According to r2SCAN+rVV10, the (011) surface of calcium gold nitride (Ca₂AuN) [#63] has a γ_surf of 0.94 J/m^2.
Experimentally, SiO2 (phase not stated) has a mean surface energy of 0.307 J/m² (silica). At the r2SCAN level, the (13-1) surface of coesite (SiO2) [C2/c] shows a γ_surf of 2.09 J/m^2.
At the r2SCAN level, the (10-11) surface of Ac4Pt3Te [P63/mmc] shows a γ_surf of 0.87 J/m^2.
At the r2SCAN level, the (2-21) surface of intermetallic Hf₃Ni₇ [#2] (no spin) shows a γ_surf of 2.46 J/m^2.